Relaxed structures from a DFT study of Fe on Al's site in LaAlO3 (R-3c)

They can include metastable forms and reference structures, such as a clean host or a free molecule. Learned potentials proposed many of the starting structures, and made any amorphous part.

A periodic cell (Al31FeLa32O96, charge -1, net moment 4 μB), relaxed in HSE06:
160
Lattice="0 0 -13.1112 0 -12.3987 4.3704 -10.7376 6.1994 4.3704" pbc="T T T"
La -0.008 -0.007 -9.905
La -2.675 -4.653 -9.834
O -0.178 -4.661 -9.818
O -1.236 -2.179 -9.846
O -2.913 -0.031 -9.762
La -8.05 4.642 -9.82
Al -8.047 1.542 -8.738
Al -2.688 1.546 -8.736
O -2.499 -6.189 -7.656
O -6.814 -3.672 -7.655
O -1.448 -3.706 -7.655
O -5.16 -1.541 -7.658
O -6.803 0.593 -7.651
O -1.447 -8.667 -7.646
O -4.122 -8.355 -7.644
La -0.005 -6.185 -7.643
O -4.137 -4.046 -7.634
La -2.673 -1.542 -7.645
O -1.439 0.631 -7.631
O -9.491 0.939 -7.646
O -4.125 0.966 -7.62
O -7.824 3.066 -7.631
O -9.439 5.15 -7.584
Al -8.015 -4.638 -6.579
Al -2.682 -4.648 -6.555
Al -5.367 0.001 -6.553
Al 0 0 -6.556
Al -8.031 4.626 -6.539
O -1.257 -10.254 -5.471
O -3.935 -9.925 -5.471
O -5.545 -7.758 -5.453
La -2.69 -7.757 -5.463
O -9.152 -5.604 -5.532
O -1.228 -5.251 -5.477
O -6.544 -5.246 -5.508
La -5.358 -3.09 -5.464
O -2.88 -3.1 -5.47
La 0.001 -3.085 -5.46
O -6.61 -0.946 -5.468
O -1.251 -0.938 -5.467
O -9.296 -0.621 -5.478
O -3.932 -0.612 -5.461
La -8.052 1.541 -5.459
O -5.576 1.544 -5.45
La -2.669 1.541 -5.46
O -0.213 -7.751 -5.444
O -3.897 -5.604 -5.447
La -10.734 -3.093 -5.449
O -8.233 -3.098 -5.443
O -9.264 3.679 -5.415
Al -5.358 -6.197 -4.375
Al 0 -6.199 -4.37
Al -2.68 -1.551 -4.368
Al -8.048 -1.54 -4.367
Al -10.735 3.099 -4.366
Al -5.369 3.1 -4.37
La -5.358 -9.299 -3.274
O -2.495 -9.281 -3.301
La -0.001 -9.314 -3.281
O -4.127 -7.133 -3.261
O -6.803 -6.802 -3.292
O -1.45 -6.782 -3.276
La -8.063 -4.655 -3.307
O -5.182 -4.643 -3.285
La -2.691 -4.648 -3.279
O -6.806 -2.477 -3.268
O -1.44 -2.517 -3.31
O -4.122 -2.161 -3.278
O -7.847 0.028 -3.304
La -5.365 -0.009 -3.274
O -2.496 -0.002 -3.281
O -4.146 2.149 -3.271
O -6.82 2.518 -3.275
O -10.565 4.656 -3.287
La -8.068 4.659 -3.281
O -10.492 -4.524 -3.246
O -9.48 -2.091 -3.248
O -9.508 2.162 -3.244
Al -2.684 -7.751 -2.187
Al -10.732 -3.066 -2.169
Al -5.369 -3.1 -2.185
Al -0.005 -3.133 -2.202
Al -8.054 1.551 -2.184
O -0.173 -10.855 -1.084
O -3.918 -8.718 -1.096
O -1.229 -8.362 -1.127
O -6.591 -8.348 -1.099
O -8.242 -6.198 -1.089
La -5.373 -6.191 -1.096
O -2.891 -6.228 -1.066
O -1.258 -4.109 -1.122
O -6.616 -4.039 -1.092
O -9.298 -3.682 -1.061
O -3.932 -3.722 -1.102
O -0.246 -1.675 -1.125
La -8.047 -1.552 -1.092
O -5.556 -1.556 -1.085
La -2.675 -1.545 -1.064
O -9.288 0.583 -1.094
O -3.935 0.603 -1.079
O -6.61 0.934 -1.109
O -8.242 3.082 -1.069
La -5.38 3.1 -1.097
Al -0.003 -9.298 -0.004
Al -2.689 -4.659 -0.004
Al -8.058 -4.648 -0.002
Al -5.38 -0.003 0.004
Fe 0 0 0
O -1.474 -9.879 1.044
O -5.161 -7.743 1.08
La -2.685 -7.74 1.089
O -6.805 -5.587 1.091
O -1.442 -5.578 1.108
O -9.486 -5.262 1.097
O -4.127 -5.253 1.098
O -7.858 -3.1 1.099
La -5.379 -3.109 1.094
O -2.504 -3.101 1.072
La -0.003 -3.106 1.079
O -4.194 -0.953 1.138
O -9.509 -0.949 1.106
O -6.841 -0.596 1.077
O -10.525 1.552 1.073
La -8.047 1.557 1.092
O -5.193 1.558 1.083
O -6.803 3.725 1.1
O -9.481 4.055 1.1
O -1.585 -0.595 1.162
Al -2.707 -10.825 2.168
Al -5.371 -6.201 2.182
Al 0 -6.199 2.185
Al -8.055 -1.552 2.185
Al -2.723 -1.561 2.209
Al -5.369 3.1 2.185
O -1.299 -11.349 3.213
O -6.613 -7.165 3.25
O -2.914 -9.265 3.261
O -1.247 -7.138 3.276
O -9.299 -6.831 3.26
O -3.935 -6.792 3.281
La -8.065 -4.658 3.275
O -5.577 -4.658 3.288
O -9.29 -2.494 3.285
O -3.924 -2.527 3.284
O -6.601 -2.154 3.264
La -10.732 -0.014 3.273
O -8.239 -0.011 3.286
La -5.377 0.003 3.283
O -6.615 2.155 3.274
O -9.291 2.468 3.276
Al -8.049 -7.745 4.365
Al -2.691 -7.741 4.367
Al -5.369 -3.1 4.37
La -2.688 -10.842 5.449
O -7.824 -6.169 5.392
O -10.56 -1.538 5.448
La -10.73 -6.193 5.535
La -5.361 -6.202 5.458
O -9.502 -4.02 5.476
La -8.062 -1.546 5.463

A periodic cell (Al31FeLa32O96, net moment 5 μB), relaxed in HSE06:
160
Lattice="0 0 -13.1112 0 -12.3987 4.3704 -10.7376 6.1994 4.3704" pbc="T T T"
O -1.25 -7.132 -9.833
La -2.682 -4.653 -9.831
O -0.182 -4.65 -9.834
O -1.24 -2.164 -9.839
O -2.892 -0.011 -9.806
La 0 0 -9.823
La -8.035 4.635 -9.836
Al -8.05 1.547 -8.739
Al -2.687 1.548 -8.738
O -1.438 -8.687 -7.653
O -1.442 -3.712 -7.655
O -6.802 0.601 -7.655
O -2.497 -6.2 -7.646
La -0.002 -6.193 -7.644
O -4.128 -4.045 -7.646
O -5.171 -1.549 -7.649
La -2.683 -1.549 -7.647
O -1.435 0.616 -7.645
O -4.121 0.948 -7.637
O -7.845 3.081 -7.635
O -9.467 5.196 -7.608
Al -2.684 -4.649 -6.556
Al -5.368 0 -6.555
Al 0 0 -6.556
Al -8.037 4.635 -6.541
O -1.251 -10.243 -5.464
O -3.933 -9.917 -5.467
O -5.549 -7.751 -5.462
La -2.688 -7.749 -5.461
O -0.202 -7.745 -5.458
O -9.23 -5.6 -5.499
O -3.918 -5.591 -5.453
O -6.588 -5.254 -5.48
O -1.241 -5.253 -5.466
La -10.734 -3.078 -5.466
O -8.241 -3.101 -5.455
La -5.364 -3.095 -5.467
O -2.879 -3.095 -5.475
La 0.001 -3.098 -5.465
O -6.617 -0.94 -5.466
O -1.248 -0.934 -5.462
O -9.303 -0.618 -5.467
O -3.934 -0.61 -5.46
La -8.052 1.544 -5.459
O -5.566 1.55 -5.462
La -2.683 1.548 -5.465
O -9.281 3.698 -5.435
Al -5.365 -6.198 -4.372
Al 0 -6.199 -4.371
Al -2.684 -1.553 -4.373
Al -8.052 -1.546 -4.369
Al -10.735 3.098 -4.368
Al -5.369 3.1 -4.37
La -5.363 -9.3 -3.274
O -2.497 -9.294 -3.285
La -0.001 -9.301 -3.276
O -4.124 -7.136 -3.271
O -6.807 -6.81 -3.286
O -1.442 -6.801 -3.279
La -2.689 -4.653 -3.282
La -8.033 -4.641 -3.275
O -5.187 -4.648 -3.278
O -6.803 -2.482 -3.275
O -1.44 -2.51 -3.301
O -4.119 -2.165 -3.277
O -9.485 -2.133 -3.264
O -7.858 0.011 -3.288
La -5.371 -0.004 -3.28
O -2.495 -0.005 -3.277
La 0 0 -3.289
O -9.499 2.159 -3.262
O -4.135 2.152 -3.279
O -6.812 2.499 -3.279
O -10.556 4.651 -3.279
La -8.055 4.651 -3.276
O -10.506 -4.594 -3.242
Al -2.684 -7.75 -2.186
Al -10.733 -3.079 -2.171
Al -5.369 -3.1 -2.185
Al -0.004 -3.121 -2.199
Al -8.054 1.55 -2.185
O -0.182 -10.851 -1.092
O -3.926 -8.698 -1.092
O -6.603 -8.352 -1.092
O -1.238 -8.359 -1.108
O -8.242 -6.194 -1.094
La -5.367 -6.196 -1.091
O -2.88 -6.21 -1.083
O -1.253 -4.067 -1.106
O -6.618 -4.034 -1.093
O -9.298 -3.69 -1.069
O -3.935 -3.718 -1.096
O -5.55 -1.551 -1.093
La -2.705 -1.558 -1.096
O -0.232 -1.606 -1.128
La -8.049 -1.547 -1.089
O -9.295 0.602 -1.092
O -3.931 0.611 -1.085
O -6.614 0.937 -1.099
O -8.241 3.095 -1.086
La -5.375 3.101 -1.097
Al -0.002 -9.298 -0.003
Al -2.685 -4.654 -0.002
Al -8.053 -4.647 0.002
Al -5.373 -0.001 0.001
Fe 0 0 0
O -1.457 -9.897 1.065
O -5.172 -7.749 1.091
La -2.686 -7.743 1.089
O -6.803 -5.589 1.089
O -1.435 -5.582 1.097
O -9.489 -5.265 1.092
O -4.121 -5.259 1.095
O -7.859 -3.104 1.104
La -5.374 -3.104 1.097
O -2.497 -3.099 1.084
La -0.004 -3.122 1.095
O -9.497 -0.947 1.095
O -4.15 -0.946 1.11
O -6.82 -0.609 1.083
O -1.508 -0.599 1.128
O -10.536 1.545 1.088
La -8.049 1.55 1.09
O -5.189 1.551 1.092
O -6.805 3.717 1.097
O -9.487 4.043 1.094
Al -2.7 -10.835 2.171
Al -5.369 -6.2 2.185
Al 0 -6.199 2.185
Al -8.053 -1.55 2.186
Al -2.705 -1.556 2.199
Al -5.369 3.1 2.185
O -1.271 -11.396 3.238
O -2.893 -9.281 3.264
O -6.617 -7.147 3.266
O -9.303 -6.816 3.275
O -3.936 -6.8 3.284
La -8.055 -4.65 3.276
O -5.567 -4.65 3.279
O -9.296 -2.487 3.285
O -3.928 -2.504 3.282
O -6.61 -2.154 3.275
La -10.736 -0.006 3.273
O -8.241 0.001 3.275
La -5.374 0.002 3.282
O -6.618 2.166 3.277
O -9.3 2.487 3.282
Al -8.051 -7.748 4.368
Al -2.688 -7.746 4.369
Al -5.369 -3.1 4.37
O -7.846 -6.189 5.436
La -2.702 -10.835 5.466
O -4.12 -8.365 5.463
La -5.364 -6.201 5.459
O -9.498 -4.036 5.468
O -6.809 -3.695 5.458
O -10.556 -1.549 5.463
La -8.056 -1.546 5.461
O -9.488 0.933 5.462
Al -8.033 -4.643 6.541

A periodic cell (Al31FeLa32O96, charge +1, net moment 2 μB), relaxed in HSE06:
160
Lattice="0 0 -13.1112 0 -12.3987 4.3704 -10.7376 6.1994 4.3704" pbc="T T T"
O -1.427 -0.562 -12.005
O -0.184 -4.657 -9.822
O -1.255 -2.171 -9.849
O -2.871 -0.016 -9.818
La -0.009 0.002 -9.814
Al -2.681 -7.754 -8.739
Al -0.002 -3.095 -8.747
Al -2.685 1.55 -8.74
O -2.499 -6.192 -7.661
O -5.179 -1.534 -7.664
O -7.884 3.13 -7.669
O -9.544 5.291 -7.68
La -2.705 -10.83 -7.632
O -1.422 -8.68 -7.646
O -4.109 -8.364 -7.637
O -4.117 -4.025 -7.642
O -6.797 -3.695 -7.638
O -1.431 -3.705 -7.641
La -2.686 -1.549 -7.641
O -6.801 0.637 -7.645
O -1.43 0.628 -7.645
O -9.482 0.941 -7.637
O -4.113 0.947 -7.632
La -5.365 3.097 -7.647
Al -2.685 -4.649 -6.555
Al -5.369 0.003 -6.554
Al 0 0 -6.556
Al -0.004 -9.276 -6.54
O -1.253 -10.247 -5.484
O -3.938 -9.929 -5.468
La -2.691 -7.744 -5.456
O -3.94 -5.591 -5.471
O -6.63 -5.276 -5.471
O -1.253 -5.273 -5.466
La -10.725 -3.071 -5.464
La -5.362 -3.099 -5.466
La -0.002 -3.103 -5.469
O -6.625 -0.946 -5.479
O -1.253 -0.942 -5.471
O -9.31 -0.633 -5.467
O -3.936 -0.621 -5.457
La -8.056 1.546 -5.461
La -2.683 1.549 -5.47
O -9.315 3.721 -5.497
O -5.55 -7.759 -5.449
O -0.194 -7.756 -5.442
O -8.242 -3.12 -5.441
O -2.868 -3.108 -5.447
O -5.562 1.539 -5.446
Al -5.373 -6.199 -4.371
Al 0 -6.199 -4.37
Al -8.052 -1.548 -4.37
Al -2.68 -1.549 -4.365
Al -5.369 3.1 -4.37
O -2.496 -9.286 -3.297
O -4.124 -7.122 -3.269
O -6.823 -6.806 -3.276
O -1.432 -6.803 -3.26
La -2.688 -4.65 -3.281
O -10.515 -4.646 -3.315
La -8.029 -4.633 -3.276
O -5.193 -4.639 -3.295
O -6.796 -2.464 -3.273
O -1.424 -2.474 -3.268
O -9.486 -2.155 -3.263
O -4.109 -2.158 -3.263
La -10.736 0.011 -3.274
O -7.867 0.016 -3.3
La -5.377 -0.003 -3.284
O -2.484 0.011 -3.271
O -9.481 2.185 -3.282
O -4.12 2.173 -3.275
O -6.8 2.5 -3.264
O -10.555 4.663 -3.298
La -8.054 4.65 -3.271
Al -8.027 -7.756 -2.167
Al -2.687 -7.751 -2.183
Al -5.369 -3.1 -2.185
Al -8.051 1.552 -2.187
Al -2.71 1.557 -2.203
O -0.183 -10.862 -1.072
O -3.938 -8.7 -1.106
O -6.618 -8.372 -1.095
O -1.257 -8.384 -1.088
O -8.254 -6.21 -1.099
La -5.36 -6.196 -1.087
O -2.87 -6.215 -1.07
La -0.001 -6.21 -1.096
O -6.628 -4.042 -1.108
O -1.252 -4.044 -1.108
O -9.314 -3.725 -1.103
O -3.941 -3.736 -1.098
O -5.544 -1.561 -1.075
La -2.708 -1.566 -1.094
O -0.223 -1.553 -1.056
La -8.049 -1.549 -1.089
O -9.305 0.603 -1.11
O -3.915 0.606 -1.094
O -6.613 0.922 -1.102
O -8.241 3.086 -1.073
La -5.372 3.102 -1.094
Al -8.057 -4.651 -0.005
Al -2.685 -4.652 0
Al -5.364 -0.001 0.001
Fe 0 0 0
Al -8.053 4.649 -0.001
O -1.423 -9.92 1.127
O -5.175 -7.738 1.075
La -2.681 -7.745 1.091
O -6.801 -5.579 1.086
O -1.428 -5.566 1.097
O -9.485 -5.258 1.1
O -4.113 -5.253 1.108
La -10.736 -3.096 1.099
O -7.87 -3.092 1.077
La -5.375 -3.101 1.096
O -2.496 -3.079 1.071
La -0.012 -3.129 1.093
O -9.484 -0.926 1.096
O -4.108 -0.924 1.101
O -6.797 -0.609 1.1
La -8.047 1.545 1.086
O -10.544 1.556 1.072
O -5.188 1.559 1.079
O -6.799 3.73 1.098
O -9.485 4.047 1.114
Al -5.369 -6.203 2.183
Al 0 -6.199 2.185
Al -8.053 -1.55 2.185
Al -2.703 -1.564 2.201
Al -10.734 3.077 2.169
Al -5.369 3.1 2.185
O -1.194 -11.491 3.309
O -2.854 -9.33 3.299
O -6.625 -7.147 3.262
O -1.256 -7.141 3.267
O -9.307 -6.828 3.274
O -3.937 -6.837 3.274
La -8.052 -4.65 3.271
O -5.559 -4.666 3.294
La -2.688 -4.661 3.284
O -9.307 -2.494 3.271
O -3.94 -2.504 3.268
O -6.62 -2.175 3.272
O -8.239 -0.007 3.291
La -5.375 0.001 3.281
O -6.629 2.164 3.267
O -9.316 2.48 3.276
La -8.033 4.631 3.262
Al -10.735 -3.104 4.377
Al -5.369 -3.1 4.37
Al -8.057 1.554 4.369
La -10.728 -6.202 5.444
O -7.866 -6.184 5.448
La -5.363 -6.2 5.46
O -9.482 -4.028 5.479
O -10.554 -1.542 5.452
La -8.05 -1.539 5.457
Al -8.035 -4.635 6.54
O -9.311 -5.637 7.635

A periodic cell (Al31FeLa32O96, charge +2, net moment 3 μB), relaxed in HSE06:
160
Lattice="0 0 -13.1112 0 -12.3987 4.3704 -10.7376 6.1994 4.3704" pbc="T T T"
O -1.243 -2.159 -9.867
O -1.257 -7.12 -9.831
La -2.689 -4.668 -9.821
O -0.168 -4.646 -9.836
O -3.934 -2.496 -9.824
La -5.376 0.004 -9.828
O -2.846 -0.009 -9.849
La 0 0 -9.785
O -6.627 2.185 -9.828
Al -0.001 -3.095 -8.747
Al -2.68 1.548 -8.747
O -1.419 -8.698 -7.653
O -1.44 -3.715 -7.664
O -5.188 -1.545 -7.651
O -4.112 0.928 -7.655
O -7.892 3.119 -7.651
O -9.565 5.265 -7.677
O -2.509 -6.206 -7.644
O -4.124 -4.033 -7.637
La -2.689 -1.55 -7.635
O -6.801 0.63 -7.648
O -1.431 0.624 -7.647
La -5.359 3.092 -7.643
Al -2.685 -4.649 -6.555
Al -5.368 0 -6.557
Al 0 0 -6.556
Al -0.007 -9.255 -6.525
O -1.24 -10.241 -5.485
O -3.932 -9.929 -5.476
O -5.531 -7.749 -5.462
La -2.696 -7.737 -5.451
O -0.186 -7.743 -5.454
O -3.938 -5.574 -5.452
O -6.639 -5.275 -5.471
O -1.247 -5.265 -5.471
La -5.356 -3.095 -5.469
O -2.852 -3.097 -5.457
La -0.001 -3.104 -5.476
La -10.727 -3.041 -5.479
O -6.625 -0.938 -5.467
O -1.248 -0.927 -5.454
O -9.311 -0.639 -5.469
O -3.933 -0.618 -5.459
La -8.053 1.541 -5.457
O -5.55 1.548 -5.464
O -9.302 3.732 -5.478
O -8.238 -3.128 -5.448
Al -5.374 -6.199 -4.37
Al 0 -6.199 -4.371
Al -8.055 -1.554 -4.371
Al -2.681 -1.547 -4.364
Al -5.369 3.1 -4.371
O -2.506 -9.294 -3.292
La 0.001 -9.295 -3.265
O -4.129 -7.124 -3.263
O -6.832 -6.822 -3.293
O -1.439 -6.811 -3.278
O -10.519 -4.708 -3.319
La -2.693 -4.654 -3.284
La -7.998 -4.628 -3.262
O -5.214 -4.647 -3.283
O -6.8 -2.465 -3.268
O -1.424 -2.47 -3.252
O -9.498 -2.188 -3.282
O -4.112 -2.171 -3.276
La -10.736 0.014 -3.272
O -7.887 0.002 -3.288
La -5.387 -0.004 -3.29
O -2.496 0.004 -3.255
La 0 0 -3.326
O -9.49 2.181 -3.274
O -4.134 2.167 -3.276
O -6.81 2.486 -3.282
La -8.051 4.647 -3.265
O -10.567 4.655 -3.287
Al -8.011 -7.765 -2.155
Al -2.684 -7.749 -2.184
Al -5.369 -3.1 -2.185
Al -8.054 1.55 -2.186
Al -2.727 1.566 -2.216
O -0.171 -10.854 -1.084
La -2.686 -10.846 -1.105
O -3.927 -8.685 -1.089
O -6.603 -8.366 -1.095
O -1.247 -8.38 -1.097
O -8.242 -6.204 -1.116
La -5.35 -6.195 -1.081
O -2.85 -6.201 -1.083
La -0.001 -6.213 -1.098
O -6.625 -4.028 -1.095
O -1.24 -4.012 -1.089
O -9.313 -3.73 -1.119
O -3.937 -3.734 -1.102
O -5.524 -1.552 -1.088
La -2.74 -1.572 -1.109
La -8.045 -1.546 -1.087
O -0.218 -1.491 -1.052
O -9.298 0.612 -1.093
O -3.906 0.623 -1.077
O -6.608 0.924 -1.107
O -8.232 3.095 -1.078
Al 0.001 -9.303 0.006
Al -8.056 -4.652 -0.006
Al -2.682 -4.645 0.001
Al -5.364 0 -0.001
Fe 0 0 0
Al -8.057 4.651 0.006
O -1.435 -9.932 1.107
O -5.187 -7.747 1.094
La -2.685 -7.74 1.087
O -6.805 -5.582 1.088
O -1.426 -5.56 1.098
O -9.49 -5.272 1.083
O -4.113 -5.262 1.096
La -0.01 -3.159 1.108
O -7.885 -3.102 1.086
La -5.382 -3.104 1.098
O -2.5 -3.072 1.078
O -9.49 -0.934 1.1
O -4.099 -0.925 1.1
O -6.8 -0.625 1.081
O -1.405 -0.549 1.05
O -10.551 1.543 1.084
La -8.041 1.537 1.081
O -5.207 1.55 1.092
O -6.806 3.73 1.105
O -9.497 4.042 1.115
Al -5.369 -6.2 2.186
Al 0 -6.199 2.185
Al -8.053 -1.55 2.184
Al -2.719 -1.579 2.216
Al -10.73 3.055 2.154
Al -5.369 3.1 2.185
O -1.172 -11.465 3.306
La -5.379 -9.291 3.272
O -2.846 -9.318 3.28
O -6.625 -7.128 3.285
O -9.306 -6.824 3.277
O -3.936 -6.83 3.278
O -5.55 -4.654 3.281
La -8.048 -4.649 3.265
O -9.297 -2.484 3.293
O -6.613 -2.166 3.266
O -8.229 0.007 3.273
O -9.319 2.498 3.282
La -8.006 4.611 3.262
Al -2.682 -7.753 4.371
Al -5.369 -3.1 4.37
Al -8.056 1.554 4.369
La -2.732 -10.81 5.478
O -4.111 -8.384 5.457
O -7.891 -6.191 5.479
La -5.362 -6.204 5.457
O -9.494 -4.04 5.496
O -6.803 -3.703 5.453
O -10.57 -1.553 5.466
La -8.049 -1.532 5.451
O -9.481 0.921 5.461
Al -8.018 -4.621 6.525
O -9.333 -5.65 7.69

A periodic cell (Al31FeLa32O96, charge +1, net moment 2 μB), relaxed in HSE06:
160
Lattice="0 0 -13.1112 0 -12.3987 4.3704 -10.7376 6.1994 4.3704" pbc="T T T"
O -1.385 -0.58 -12.053
O -2.856 0.007 -9.868
La -0.002 -9.27 -9.836
La -2.685 -4.659 -9.828
O -0.184 -4.638 -9.849
O -1.249 -2.146 -9.843
La -5.371 0.004 -9.832
La -8.034 4.624 -9.835
O -1.421 -8.698 -7.668
O -4.116 -4.048 -7.664
O -1.432 -3.719 -7.657
O -6.792 0.606 -7.669
O -1.424 0.61 -7.667
O -4.107 0.919 -7.656
O -9.506 5.23 -7.684
O -4.108 -8.38 -7.647
O -2.495 -6.211 -7.633
O -6.798 -3.718 -7.649
O -5.173 -1.561 -7.636
La -2.683 -1.549 -7.642
O -9.475 0.918 -7.646
O -7.863 3.093 -7.634
La -5.36 3.093 -7.646
Al -2.687 -4.648 -6.558
Al -5.368 -0.003 -6.559
Al 0 0 -6.556
Al -0.003 -9.276 -6.541
O -1.251 -10.226 -5.477
O -3.939 -9.911 -5.455
O -5.554 -7.741 -5.475
La -2.692 -7.741 -5.458
O -0.197 -7.735 -5.473
O -3.95 -5.571 -5.465
O -8.253 -3.112 -5.465
La -5.365 -3.098 -5.465
O -2.875 -3.088 -5.479
La -0.001 -3.101 -5.47
O -6.63 -0.934 -5.471
O -1.257 -0.925 -5.465
La -8.054 1.546 -5.461
O -5.561 1.557 -5.481
O -9.305 3.729 -5.472
O -6.651 -5.263 -5.445
O -1.259 -5.252 -5.45
O -9.315 -0.618 -5.449
O -3.942 -0.606 -5.446
Al -2.679 -10.849 -4.377
Al -5.374 -6.201 -4.369
Al 0 -6.2 -4.371
Al -8.056 -1.554 -4.37
Al -2.685 -1.55 -4.372
Al -10.736 3.103 -4.377
Al -5.369 3.099 -4.371
O -2.495 -9.307 -3.272
O -4.115 -7.139 -3.289
O -6.808 -6.828 -3.279
O -1.429 -6.821 -3.274
O -10.512 -4.683 -3.266
O -5.19 -4.658 -3.268
La -2.688 -4.655 -3.282
La -8.027 -4.642 -3.262
O -6.795 -2.486 -3.29
O -1.424 -2.495 -3.291
O -9.485 -2.18 -3.273
O -4.11 -2.176 -3.276
La -10.736 0.006 -3.275
O -7.867 -0.008 -3.271
La -5.377 -0.003 -3.285
O -2.491 -0.009 -3.257
La -0.007 -0.007 -3.297
O -9.482 2.162 -3.292
O -4.119 2.153 -3.297
O -6.799 2.477 -3.277
O -10.55 4.643 -3.271
La -8.051 4.646 -3.272
Al -8.031 -7.758 -2.17
Al -2.684 -7.75 -2.185
Al -5.369 -3.1 -2.186
Al -8.054 1.55 -2.187
Al -2.706 1.558 -2.202
La -2.686 -10.846 -1.1
O -0.187 -10.843 -1.101
O -3.938 -8.677 -1.094
O -6.618 -8.353 -1.075
O -1.255 -8.362 -1.079
La -10.73 -6.193 -1.074
O -8.246 -6.191 -1.115
La -5.361 -6.197 -1.087
O -2.87 -6.192 -1.101
La -0.002 -6.206 -1.096
O -6.628 -4.024 -1.096
O -1.252 -4.02 -1.099
O -9.314 -3.705 -1.08
O -3.942 -3.714 -1.082
La -2.71 -1.558 -1.11
La -8.049 -1.545 -1.09
O -5.547 -1.542 -1.104
O -0.225 -1.517 -1.106
O -9.308 0.621 -1.097
O -3.929 0.628 -1.093
O -6.622 0.939 -1.083
O -8.243 3.107 -1.1
Al -0.001 -9.303 0.005
Al -8.052 -4.65 0
Al -2.681 -4.646 -0.002
Al -5.363 0.001 -0.002
Fe 0 0 -0.001
Al -8.058 4.649 0.006
O -1.432 -9.929 1.1
O -5.176 -7.757 1.109
La -2.683 -7.746 1.089
O -6.795 -5.594 1.075
O -1.422 -5.582 1.077
O -9.48 -5.275 1.093
O -4.107 -5.266 1.099
La -10.736 -3.099 1.099
O -7.862 -3.112 1.108
La -5.373 -3.102 1.093
O -2.484 -3.088 1.093
O -9.478 -0.948 1.078
O -4.087 -0.937 1.073
O -6.787 -0.629 1.093
O -10.54 1.535 1.102
La -8.045 1.541 1.086
O -5.183 1.541 1.103
O -6.798 3.711 1.083
O -9.487 4.026 1.105
Al -5.369 -6.197 2.187
Al 0 -6.2 2.184
Al -8.05 -1.552 2.186
Al -2.703 -1.569 2.202
Al -10.734 3.076 2.169
Al -5.369 3.099 2.184
O -1.231 -11.43 3.312
La -5.377 -9.293 3.274
O -2.874 -9.293 3.262
O -6.631 -7.119 3.284
O -1.262 -7.118 3.274
O -9.313 -6.81 3.295
O -3.945 -6.806 3.297
La -8.054 -4.651 3.27
O -5.564 -4.639 3.264
O -9.305 -2.481 3.285
O -3.939 -2.482 3.277
O -6.622 -2.152 3.292
O -8.243 0.011 3.261
O -6.629 2.18 3.275
O -9.317 2.498 3.296
Al -2.685 -7.748 4.37
Al -5.369 -3.1 4.37
Al -8.052 1.548 4.37
La -2.704 -10.824 5.463
O -7.881 -6.206 5.496
La -5.367 -6.204 5.46
O -9.488 -4.054 5.471
O -10.553 -1.562 5.477
La -8.052 -1.541 5.456
La -10.735 3.07 5.464
Al -8.034 -4.631 6.537
O -9.352 -5.62 7.681
